Simulation summary

Within r²SCAN on HSE06 geometries, a Pt_i center in beta-Si3N4 (charge -1, spin 1/2, about C3h symmetry, nucleus: N with 3 Si at 1.73 to 1.74 Å, 5.99 Å from the atom with the most spin, mean of 6 alike) (remark: this charge is never the stable one; in a test radical the isotropic part was over 25% off the all-electron value) is found to have an isotropic ¹⁴N hfcc of 0.87 MHz and a nitrogen-14 anisotropic hyperfine parameter (A∥ − a)/2 of 0.09 MHz.